Simulation summary

Within r2SCAN+rVV10 shifted to the HSE06 gap, Cs₃Bi₂Br₆Cl₃ (P3̄m1, No. 164) is found to have a n∞ of 2.01, an electronic part of the relative permittivity (εel) of 4.05, an index of refraction at 589 nm of 2.11, an optical birefringence (λ → ∞) of 0.018, a birefringence Δn at 589 nm of 0.020 and an Abbe value of 13.
Within r²SCAN, Fr₃KF₄ (Cmmm, No. 65) is found to have a me* of 0.37 mₑ.